First-principles data

DFT-PBEsol predicts that grain-boundary diffusion of Sn along the (10-12)[1-210] symmetric tilt boundary of hcp Ru (remark: the same calculation in r2SCAN missed its lab check) has an E_m of the substitutional Sn–Ru vacancy pair along [1-210] of 2.85 eV and an E_m of the substitutional Sn–Ru vacancy pair along [10-1-1] of 3.41 eV.
r2SCAN on HSE06 geometries gives the (F(O) + Nb(Zr)) complex in monoclinic ZrO₂ (charge +1, spin 1/2, on the O site with 3 Zr at a mean 2.09 Å, about C1 symmetry, nucleus: O with 1 Nb at 1.99 Å and 2 Zr at 2.11 to 2.18 Å, 1.99 Å from the atom with the most spin) a ¹⁷O quadrupole coupling constant of -1.43 MHz and a Voronoi atomic spin population ρ of 0.017 electrons.